Computed values

r²SCAN+rVV10 gives a neutral V_Sn center in Sb2SnTe4 (R-3m, #166) (Sn-rich limit) an energy of formation with atoms fixed at their unrelaxed positions of 0.52 eV and a total magnetic moment change ΔM of 0.0 μB.